| Formula | System | Method | Remark | Result |
|---|---|---|---|---|
| clean (0001) facet of Ru | reaction Co(CO)3(NO) → Co(CO)3* + NO*, 1.01 nm² cell | rev-vdW-DF2//r2SCAN+rVV10 | not checked against measurements | energy of the adsorbed products relative to the separated reactants -3.67 eV |
| aminated m-HfO2(001) (3.8 μ-NH2 and 3.8 μ-OH per nm²) | MoO2Cl2 adsorbed on a full inhibitor layer of aniline (bound by aniline + NH2* → C6H6N* + NH3; 3.8 per nm²), 1.06 nm² cell, gas at 10 Pa | transition-state theory on rev-vdW-DF2//r2SCAN+rVV10 | not checked against measurements; the slab has a lower form; with estimated vibrations | log10 of the equilibrium site occupancy (fraction of sites) by the intact molecule at 400 °C, neglecting reactions -10.3 |
| clean (111) facet of Cu | reaction [C12H28NSi]* + HfCp(NMe2)3 → NMe2* + [C12H28NSi]Hf(C5H5)(NMe2)2* (HfCp(NMe2)3 = (cyclopentadienyl)tris(dimethylamido)hafnium) at a full inhibitor layer of (dimethylamino)dimethyl(octyl)silane (bound by SiMe2(nOct)(NMe2) → SiC12H28N* + ½ H2; 1.3 per nm²), 1.48 nm² cell, gas at 10 Pa | transition-state theory on rev-vdW-DF2//r2SCAN+rVV10 | not checked against measurements; with estimated vibrations | log k (base 10, k in s⁻¹) for the surface reaction from the adsorbed state at 250 °C -11.6 |
| methylated amorphous SiO2 with 2.8 × 10¹⁴ Si-CH3/cm² and 1.4 × 10¹⁴ OH/cm² (SiOCH model) | reaction O-H* + Ru(acac)3 → O-Ru(acac)2* + Hacac (Ru(acac)3 = tris(acetylacetonato)ruthenium) at a full inhibitor layer of acetic acid (bound by AcOH + OH* → C2H3O2* + H2O; 0.7 per nm²), 1.45 nm² cell, gas at 10 Pa | transition-state theory on r2SCAN+rVV10 | not checked against measurements; one patch of a glass that a learned potential made; the slab may have a lower form; with estimated vibrations | base-10 logarithm of the Arrhenius A factor for release of the gaseous product from the surface, in s⁻¹, at 250 °C 19.3; log10 of the first-order rate constant for desorption of the gaseous product in s⁻¹ at 250 °C 7.5 |
| clean (110) facet of W | reaction [C4H9S]* + MoO2Cl2 → Cl* + [C4H9S]MoO2Cl* at a full inhibitor layer of butanethiol (bound by BuSH → C4H9S* + ½ H2; 6.1 per nm²), 1.48 nm² cell, gas at 10 Pa | transition-state theory on rev-vdW-DF2//r2SCAN+rVV10 | not checked against measurements; from a constrained structure, not a true saddle; the top may be a constrained point on the way into the layer; with estimated vibrations | log10 of the reverse rate constant in s⁻¹ at 400 °C -6.4; lg of the reactive collision probability at the surface at 400 °C -20.3 |
| bare TiN(100) | reaction Mo(CO)6 → Mo(CO)5* + CO* at a full inhibitor layer of pivalic acid (bound by tBuCOOH → C5H9O2* + ½ H2; 3.9 per nm²), less one molecule per cell,, 1.78 nm² cell | rev-vdW-DF2//r2SCAN+rVV10 | not checked against measurements | energy of the transition state with respect to the separated reactants 2.75 eV; inhibitor-induced shift in transition-state energy (inhibited minus uninhibited surface, each at its best site) 3.32 eV |
| θ-TaN(0001), with a full layer of NH in the places of the next N | reaction N-H* + MoF6 → N-MoF5* + HF, 0.89 nm² cell, gas at 10 Pa | transition-state theory on optB88-vdW//r2SCAN+rVV10 | r2SCAN+rVV10 missed its lab check on sticking probabilities; includes a rearrangement of the surface; its electronic state is in doubt | Arrhenius activation energy for reaction from the adsorbed state (250 °C) 1.44 eV; log k (base 10, k in s⁻¹) for the surface reaction from the adsorbed state at 250 °C -2.4 |
| bare NiSi(010) slab cut from the Pnma cell with b as its shortest edge | reaction Hf(NMe2)4 → C8H23HfN4* + H* (by C-H scission; Hf(NMe2)4 = tetrakis(dimethylamido)hafnium) at a full inhibitor layer of butanethiol (bound by BuSH → C4H9S* + H*; 4.4 per nm²), less one molecule per cell,, 1.13 nm² cell | optB88-vdW//r2SCAN+rVV10 | not checked against measurements; crowded by its periodic images; the inhibitors move aside, over an unknown barrier; the reference layer relaxed to a lower form; the slab has a lower form | energy barrier with respect to the adsorbed state 1.87 eV |